DFT results

Calculations on SmBiO2Br2 in P4mm with HSE06 hybrid DFT (remark: 4f levels left out) yield a calculated energy gap of 3.2 eV.
Calculations on Y13Co2 in P-1 with r2SCAN meta-GGA yield a calculated energy gap of 0.0 eV.
Calculations on AuZrF6 in P-1 with HSE06 hybrid DFT yield a calculated energy gap of 3.2 eV.
With r2SCAN meta-GGA, we obtain for CaRuSn2 in Cmcm a calculated energy gap of 0.0 eV.